Calculated properties

Calculations on AgTlSb₂Te₄ in No. 166 (temperature: 600) with self-consistent phonons (a learned potential corrected by r2SCAN, on DFT's structure as the potential relaxed it when warm) yield an anharmonicity σ, without zero-point motion, at 600 K by SCPH in a potential corrected to r2SCAN of 0.54.